compound  space group  theory  reflectance trough wavelength [nm]  reflectivity at the dip [%]
BaCaPd₂P₂  P3̄m1, no. 164  r2SCAN  510  31